DFT results

| Compound | Space group | System | measured | Method | Remark | Result |
|---|---|---|---|---|---|---|
| NbIBr2Cl | Immm | (010) surface | - | r2SCAN+rVV10 | - | surface energy per unit area 0.14 J/m^2 |
| MgBe₂Te₃ | Cc, #9 | - | - | r2SCAN with the gap of HSE06, with independent particles | - | largest principal refractive index at 1550 nm 2.52 |
| Zr₃RhO | Cmcm, #63 | - | - | r2SCAN+rVV10 | - | mean atomic volume 16.6 A^3/atom |
| Sr(OH)2 | Pnma | - | formation enthalpy = -959 kJ/mol, or -1.988 eV/atom (298 K) | HSE06+D3 | - | formation energy from the elements -1.97 eV atom⁻¹ |
| CBTS | P3₁21, #152 | - | - | r2SCAN+rVV10 | - | total magnetic moment per atom 0.00 Bohr magnetons per atom |
| Sr₅Bi₂O₂ | C2/m, #12 | - | - | HSE06 | - | mean atomic volume 30.0 A^3/atom |
| Mn₅Sn₇ | I4mm, #107 | - | - | r2SCAN | the magnetic order is undecided | total magnetic moment per atom 0.91 Bohr magnetons per atom |
| Ta₅W₂ | R3̄m, #166 | - | - | r2SCAN | - | total magnetic moment per atom 0.00 Bohr magnetons per atom |
| Ba10Bi4O3 | I4/mmm | - | - | r2SCAN | - | total magnetic moment per atom 0.00 Bohr magnetons per atom |
| Sr6ZrO8 | Fm-3m | - | - | r2SCAN, Reuss's bound at 300 K | - | bulk modulus (Reuss bound) at room temperature calculated with r²SCAN 88.7 GPa |
| CdP4 | P21/c | - | - | strained cells' levels (r2SCAN, without spin-orbit coupling) | - | hole deformation potential 2.6 eV |
| SrSn₃Se₄ | R3̄m, #166 | - | - | r2SCAN+rVV10 | - | formation energy from the elements -0.89 eV atom⁻¹ |
| Tb10In3Bi3 | P-62m | - | - | r2SCAN | - | E_p,mid/E_p,max of the three principal plasma energies 1; solar absorptance α_s (flat surface) 51 %; visible light transmittance of a film 10 nm thick 29 %; quasi-static Q_LSPR (−ε_1/ε_2) at 633 nm 0.00; reflectivity R(λ = 633 nm) 48 %; variation of reflectance R with polarisation at 633 nm 0 points |
| half-Heusler TiPtSn | - | - | - | HSE06 | - | calculated minimum direct band gap 2.21 eV; density 10.24 g/cm³; E_compound − E_competing phases -257 meV/atom |
| SrFeSbO₅ | Pbam, #55 | - | - | r2SCAN+U | - | density 5.42 g/cm³; E_compound − E_competing phases 68 meV/atom |
| FeCo₄ (121) | I4/m, #87 | - | - | r2SCAN | - | surface energy per unit area 2.53 J/m^2 |